Calculated properties

## Rb2PdBr3Cl [Amm2]
r2SCAN+rVV10 results
energy spacing of the two uppermost valence bands: 0.07 eV